Compound & Space group & Theory & E_f [eV atom⁻¹] \\
\hline
monoclinic Ga3Cu7Th2 & #10 & DFT (r2SCAN) & -0.34 \\